Calculated properties

[LAK on r²SCAN geometries] a-In-Ga-O (cation ratio In:Ga = 1:5), Ga atom (bonded to 4 O; to 5 O without the defect; 2.59 Å from the defect) at interstitial H (charge -1; as a hydroxyl; nearest metals Ga at 2.3 Å, Ga at 2.5 Å, Ga at 2.6 Å, Ga at 2.7 Å and Ga at 2.7 Å) (remark: such values missed their lab check; a learned potential made the glass; metals trap two of the electrons, and in HSE06 such forms are almost never as stable as charge +1; includes a lasting rearrangement of the glass): C_Q(⁷¹Ga) = -14.8 MHz
[HSE06 on r²SCAN geometries] a-Ga-Zn-O (cation ratio Ga:Zn = 1:5), Ga atom (bonded to 4 O at 1.83 to 1.89 Å), pristine, quenched model 4 (remark: such values missed their lab check; a learned potential made the glass): C_Q(⁷¹Ga) = 15.7 MHz
[r²SCAN] amorphous oxide with a metal composition of In:Ga:Zn = 1:4:1, Ga atom (neighbours O at 1.84, 1.86 and 1.95 Å; H at 1.56 Å; nearest metal Zn at 2.81 Å; 1.56 Å from the defect) at an O vacancy holding two H (charge 0; as two H on metals; the missing O was bonded to 1 In, 1 Ga and 1 Zn; nearest metals Ga at 1.7 Å, Zn at 2.1 Å, In at 2.3 Å, Ga at 3.3 Å and Ga at 3.7 Å) (remark: such values missed their lab check; a learned potential made the glass; the sign means little, as η is near 1): C_Q(⁷¹Ga) = -21.6 MHz, asymmetry parameter of the nuclear quadrupole interaction = 0.91
[r²SCAN] a-In-Ga-O (cation ratio In:Ga = 2:1), Ga atom (neighbours O at 1.81, 1.86, 1.92 and 1.97 Å; nearest metal Ga at 2.85 Å; 3.72 Å from the defect) at an O vacancy (charge +2; the missing O was bonded to 2 In and 1 Ga; nearest metals Ga at 2.0 Å, In at 2.3 Å, In at 2.5 Å, Ga at 2.7 Å and In at 3.0 Å) (remark: such values missed their lab check; a learned potential made the glass): C_Q(⁷¹Ga) = -25.7 MHz, asymmetry parameter of the nuclear quadrupole interaction = 0.79
[HSE06 on r²SCAN geometries] amorphous Ga-Zn oxide (Ga:Zn = 5:1), Ga atom (bonded to 4 O; 3.31 Å from the defect) at an O vacancy with one H 2.2 Å away (charge -1; as H on metal; the missing O was bonded to 2 Ga and 1 Zn; the metals nearest to the vacant site are Ga at 1.6 Å, Ga at 1.7 Å, Zn at 2.4 Å, Ga at 3.0 Å and Ga at 3.1 Å) (remark: such values missed their lab check; a learned potential made the glass; metals trap two of the electrons): C_Q(⁷¹Ga) = 19.0 MHz
[r²SCAN] a-In-Ga-O (cation ratio In:Ga = 3:1), Ga atom (bonded to 5 O; 2.43 Å from the defect) at an O vacancy (charge 0; the missing O was bonded to 3 In and 1 Ga; nearest metals In at 1.7 Å, In at 2.0 Å, Ga at 2.4 Å, In at 2.7 Å and In at 3.6 Å) (remark: such values missed their lab check; a learned potential made the glass): C_Q(⁷¹Ga) = 38.7 MHz, asymmetry parameter of the nuclear quadrupole interaction = 0.02
[HSE06 on r²SCAN geometries] amorphous oxide with a metal composition of In:Ga:Zn = 1:3:2, Ga atom (bonded to 4 O; 3.55 Å from the defect) at an O vacancy (charge +2; the missing O was bonded to 1 In, 1 Ga and 2 Zn; nearest metals Ga at 1.9 Å, Zn at 2.3 Å, Zn at 2.3 Å, In at 2.8 Å and Zn at 3.4 Å) (remark: such values missed their lab check; a learned potential made the glass): C_Q(⁷¹Ga) = -14.3 MHz
[r²SCAN] amorphous Ga-Zn oxide (Ga:Zn = 2:1), Ga atom (bonded to 4 O; 1.71 Å from the defect) at an O vacancy (charge +2; the missing O was bonded to 3 Ga; nearest metals Ga at 1.7 Å, Ga at 1.9 Å, Ga at 2.5 Å, Ga at 3.3 Å and Zn at 3.3 Å) (remark: such values missed their lab check; a learned potential made the glass; includes a lasting rearrangement of the glass): C_Q(⁷¹Ga) = 17.3 MHz, asymmetry parameter of the nuclear quadrupole interaction = 0.68
[r²SCAN] amorphous oxide with a metal composition of In:Ga:Zn = 2:3:1, Ga atom (bonded to 4 O at 1.82 to 1.97 Å), pristine, quenched model 6 (remark: such values missed their lab check; a learned potential made the glass): C_Q(⁷¹Ga) = 26.3 MHz, asymmetry parameter of the nuclear quadrupole interaction = 0.33
[r²SCAN] amorphous Ga2O3, Ga atom (with a share of the trapped electrons; neighbours O at 1.91, 1.91 and 1.92 Å; nearest metal Ga at 2.53 Å; 1.49 Å from the defect) at an O vacancy with one H 3.0 Å away (charge -1; as H on metal; the missing O was bonded to 3 Ga; the metals nearest to the vacant site are Ga at 1.5 Å, Ga at 1.8 Å, Ga at 2.3 Å, Ga at 3.2 Å and Ga at 3.5 Å) (remark: such values missed their lab check; a learned potential made the glass; metals trap two of the electrons): C_Q(⁷¹Ga) = -24.2 MHz, asymmetry parameter of the nuclear quadrupole interaction = 0.20
[r²SCAN] amorphous oxide with a metal composition of In:Ga:Zn = 1:2:1, Ga atom (bonded to 4 O at 1.83 to 1.90 Å), pristine, quenched model 5 (remark: such values missed their lab check; a learned potential made the glass): C_Q(⁷¹Ga) = 12.6 MHz, asymmetry parameter of the nuclear quadrupole interaction = 0.28
[r²SCAN] a-In-Ga-O (cation ratio In:Ga = 1:2), Ga atom (bonded to 5 O; 3.56 Å from the defect) at interstitial H (charge +1; as a hydroxyl; nearest metals Ga at 2.5 Å, In at 2.6 Å, Ga at 2.7 Å, Ga at 2.8 Å and In at 3.2 Å) (remark: such values missed their lab check; a learned potential made the glass): C_Q(⁷¹Ga) = 14.6 MHz, asymmetry parameter of the nuclear quadrupole interaction = 0.43
[HSE06 on r²SCAN geometries] amorphous In-Ga oxide (In:Ga = 1:1), Ga atom (bonded to 4 O; 3.43 Å from the defect) at an O vacancy holding two H (charge +2; as one H on metal and a hydroxyl; the missing O was bonded to 3 Ga; nearest metals Ga at 1.9 Å, Ga at 2.0 Å, Ga at 2.4 Å, In at 3.3 Å and Ga at 3.3 Å) (remark: such values missed their lab check; a learned potential made the glass; the sign means little, as η is near 1): C_Q(⁷¹Ga) = -22.3 MHz
[r²SCAN] a-Ga-Zn-O (cation ratio Ga:Zn = 1:1), Ga atom (bonded to 4 O; 3.77 Å from the defect) at an O vacancy holding one H (charge -1; as H on metal; the missing O was bonded to 2 Ga and 1 Zn; nearest metals Ga at 1.2 Å, Ga at 1.7 Å, Zn at 2.7 Å, Ga at 3.5 Å and Zn at 3.6 Å) (remark: such values missed their lab check; a learned potential made the glass; metals trap two of the electrons): C_Q(⁷¹Ga) = 12.3 MHz, asymmetry parameter of the nuclear quadrupole interaction = 0.40
[HSE06 on r²SCAN geometries] amorphous oxide with a metal composition of In:Ga:Zn = 1:3:6, Ga atom (bonded to 4 O at 1.84 to 1.88 Å), pristine, quenched model 6 (remark: such values missed their lab check; a learned potential made the glass; the sign means little, as η is near 1): C_Q(⁷¹Ga) = 14.6 MHz
[LAK on r²SCAN geometries] amorphous oxide with a metal composition of In:Ga:Zn = 2:1:3, Ga atom (bonded to 4 O; 2.60 Å from the defect) at an O vacancy holding two H (charge +2; as one H on metal and a hydroxyl; the missing O was bonded to 1 Ga and 3 Zn; nearest metals Zn at 1.9 Å, Zn at 2.0 Å, Zn at 2.3 Å, Ga at 3.1 Å and Zn at 3.4 Å) (remark: such values missed their lab check; a learned potential made the glass): C_Q(⁷¹Ga) = -11.1 MHz